[r2SCAN] NiCoRhIr (11-20) in R3m, No. 160, 6.6 Å thick film: DOS within ~0.2 eV of EF = 1.114 states/eV per atom, electron spin polarization in an energy window around EF = -21.36 %, largest local magnetic moment (spin contribution) = 2.240 Bohr magnetons
[r²SCAN+rVV10] NiSr2PoO6 in C2/m, No. 12, O-site N (N(O)) (5-fold site), sublattice concentration 1/18: net μ_spin per cell = 1 Bohr magnetons, largest local magnetic moment (spin contribution) = 0.515 Bohr magnetons
[HSE06] L10 AlMn, Al-site Sc (Sc(Al)), sublattice concentration 1/16 (remark: doubtful): substitution energy = 0.47 eV
[BEEF-vdW] AlAg4CuCo2 in P4mm, No. 99: net spin moment = 0.21 Bohr magnetons per atom
[r²SCAN+rVV10] two-layer pseudowollastonite (CaSiO3) in C2/c, No. 15: E_form = -3.30 eV atom⁻¹ [measured: formation enthalpy = -377.4 kcal/mol (α (pseudowollastonite), 298 K)]
[PBEsol+DMFT] FeMo2Ta3 (110) in P4/mmm, No. 123, 4.5 Å thick film: theoretical band gap Eg = 0.00 eV
[r2SCAN] Al4AuPd3Ca4Ge4 in R3m, No. 160: V/N = 21.0 Å3/atom
[SOGGA] Ti5ZnSb2 in I4/mcm, (101) surface, 11.4 Å film: theoretical band gap Eg = 0.00 eV